Calculated properties

SevenNet-l3i5 (machine-learned potential) gives TiLaNaO4 in I4mm, #107 an average volume per atom of 13.2 Å3/atom.
DFT (PBE) predicts that PbBi2SnO6 in R32 (at 6 GPa) has a hole effective mass (harmonic mean over directions) of 0.363 m_0.
MACE-MPA-0 (machine-learned potential) predicts that Co2CaSi4O12 in C2, #5 has an average volume per atom of 11.5 Å3/atom.
DFT (PBE) gives potassium telluride (K2Te) in Fm-3m, #225 (+1.8% shear strain between [001] and [110]) (remark: without LO-TO splitting) a highest optical phonon frequency at Γ of 107 cm-1.
PBE+U gives Cs4SrCo3F12 in P1 a largest local spin magnetic moment μ_spin of 2.790 Bohr magnetons.
MACE-MPA-0 (machine-learned potential) gives Cd4HgS3Se2 in R3m, #160 a Voigt–Reuss–Hill shear modulus of 13.01 GPa, a Hill Young's modulus EH of 35.61 GPa, a single-crystal elastic constant C11 of 67.43 GPa, a single-crystal elastic constant C12 of 35.59 GPa, a single-crystal elastic constant C13 of 31.56 GPa and a single-crystal elastic constant C33 of 73.21 GPa.
MACE-MPA-0 (machine-learned potential) gives WPdSi in Pnma a heat of formation of -0.27 eV atom⁻¹.
SevenNet-l3i5 (machine-learned potential) predicts that Ga2AgCuSe4 in I-4, #82 has a heat of formation of -0.46 eV atom⁻¹.
DFT (PBE) gives NiCu in P4/nmm a density of states within about 0.2 eV of the Fermi energy of 1.064 states/eV per atom, an average vF of 2.677 10⁵ m/s, a spin polarization P close to the Fermi level of -57.74 % and a largest local spin magnetic moment μ_spin of 0.406 Bohr magnetons.
DFT (PBEsol) gives ZrTiN2 in R-3m (remark: doubtful: it includes the strain energy of another functional's geometry) a relative energy E_rel (reference: P-6m2 structure) of -84.14 meV atom⁻¹.
r2SCAN meta-GGA predicts that Sn2NbS3Se3 in P3m1, #156 has a density of states within about 0.2 eV of the Fermi energy of 0.245 states/eV per atom.
DFT (PBEsol) gives Sc4InN5 in C2/m (remark: doubtful: it includes the strain energy of another functional's geometry) a heat of formation of -1.61 eV atom⁻¹.
PET-OMAD-S (machine-learned potential) predicts that Al6GaBAs8 in P-42m, #111 has a minimum optical phonon frequency ω_min at the Γ point (imaginary modes negative) of 70.69 cm-1.
GFN1-xTB (tight binding) gives Ti3GeO8 in P3m1, #156 (+2% biaxial strain in the (11-20) plane, other dimensions held) (remark: doubtful) an electron effective mass m* of 2.36 m_0.
DFT (PBEsol) predicts that BAl2N3 in P3m1, #156 has an average volume per atom of 9.0 Å3/atom.
DFT (PBE) gives Ir3PdGe2Si2 in Pm, #6 an average volume per atom of 15.4 Å3/atom.